Calculated properties

Crystal	Symmetry	System	Functional	Remark	Result
strontium arsenide SrAs3	No. 12	-	r²SCAN	without LO-TO splitting	highest-frequency Γ mode without LO–TO splitting 250 1/cm
Ge3Si	No. 156	-	GGA-PBEsol	-	cell volume per atom 22.0 Å^3/atom
ScAg5	P4/mmm	-	GGA-PBEsol	-	direction-averaged Drude plasma frequency 5.555 eV; ωp (basal plane) 5.291 eV; intraband plasma frequency ωp (E ∥ c) 6.049 eV; ρ × λ (directional average) 11.43 10⁻¹⁶ Ω m²; ab-plane ρ × λ 12.79 10⁻¹⁶ Ω m²; bulk resistivity × MFP, c direction 9.429 10⁻¹⁶ Ω m²
Ta3Cu	Cmmm	-	rSCAN	-	mean density of states in a window of roughly ±0.2 eV centred on EF 0.849 states/eV per atom; ⟨vF⟩ 4.262 10⁵ m/s
Li-V-Co-Al compound LiVCoAl	No. 216	-	revPBE0	-	theoretical VBM–CBM gap 1.60 eV
molybdenum tungsten silicide MoWSi4	No. 65	-	GGA-PBEsol	without LO-TO splitting	highest-frequency Γ mode without LO–TO splitting 442 1/cm
lithium indium aluminum selenide Li2InAlSe4	No. 82	-	PET-MAD-S 1.6 (machine-learned potential)	without LO-TO splitting	highest-frequency Γ mode without LO–TO splitting 361 1/cm
Ca4S3Se	No. 123	at p = 0.5 GPa	GGA-PBEsol	-	cell volume per atom 22.9 Å^3/atom